Simulation summary

DyCd in Pm-3m by rMS-RPBEl => net magnetization 2.37 μ_B/atom
FeMn2Ni2Pt in P4mm, (110) surface plane, 3.8 Å thin film by r²SCAN => net magnetization 2.27 μ_B/atom
Co2Fe2Ni in R3m, (11-20) surface plane, 4.9 Å thin film by GGA-PBEsol => net magnetization 1.90 μ_B/atom
Al3Mn4, (001)-oriented film, approx. thickness: 10 Å, orientation: {100} (parent cubic basis), substitution: Ga for outermost Al by LDA => net magnetization 0.00 μ_B/atom
CsOsF6 in R-3m by mBEEF => net magnetization 0.38 μ_B/atom
FeINaO6 in P312, (11-20) surface plane, 10.0 Å thin film by r²SCAN => net magnetization 0.44 μ_B/atom
Fe3Ni2Pd3Pt in Cm by OFR2 => net magnetization 1.32 μ_B/atom
CrGe2LiO6 in C2/c by BEEF-vdW => net magnetization 0.30 μ_B/atom
MoFe4 in I4/m by optPBE-vdW => net magnetization 1.66 μ_B/atom
FeHf2Mn3 in P63/mmc, (10-10) surface plane, 8.3 Å thin film by GGA-PBEsol => net magnetization 0.78 μ_B/atom
Al5Fe4Ir, (110)-oriented film, t ≈ 8 Å, outermost Al atoms replaced with Zn by GGA-PBEsol => net magnetization 0.78 μ_B/atom
NbPdZn2, (110) film, about 8 Å thick (on the ordered crystal's own axes), with Ti for the outermost Nb by HSE => net magnetization 0.27 μ_B/atom
O8TiV3 in C222 by r²SCAN => net magnetization 0.25 μ_B/atom
Al4Ir2Mn in R-3m, (0001) surface plane, 20.1 Å thin film by rev-vdW-DF2 => net magnetization 0.44 μ_B/atom
FeCoNi in Pnma, (001) surface, 14.9 Å film by HISS => net magnetization 1.93 μ_B/atom
Fe2MnNi4Pt in Amm2 by GGA-PBEsol => net magnetization 1.42 μ_B/atom
CeGaO3 in Pnma by HISS => net magnetization 0.20 μ_B/atom
NbCo2Te3 in P21/m, sheet, 2 layers by LDA => net magnetization 0.33 μ_B/atom
Hf3MnN in Cmcm, (110) surface plane, 6.2 Å thin film by HISS => net magnetization 0.60 μ_B/atom
CrS5SeTa2 in Cm, free-standing 2D crystal, 2-layer slab by r²SCAN => net magnetization 0.22 μ_B/atom
Fe3Ni2PdPt3 in Cm by GGA-PBEsol => net magnetization 1.25 μ_B/atom
Co4Cu2Ni in R3m, (11-20) surface plane, 6.1 Å thin film by r²SCAN+rVV10 => net magnetization 1.18 μ_B/atom
triclinic CuO4W in P-1, (100) surface plane, 13.9 Å thin film by GGA-PBEsol (remark: not the ground state) => net magnetization 0.04 μ_B/atom
AlCoCu3 in I4mm by HSE => net magnetization 0.42 μ_B/atom